{"compound": "Ta₄AlC₃", "space_group": "P6₃/mmc", "experiment": "a = 3.08, c = 23.7 Å (MAX phase)", "method": "SCAN", "a [angstrom]": 3.110, "lattice constant c [angstrom]": 24.072}
{"compound": "rocksalt yttrium(III) nitride", "space_group": "Fm3̄m", "experiment": "a = 4.877 Å (NaCl type, 296 K)", "method": "LDA", "a [angstrom]": 4.820}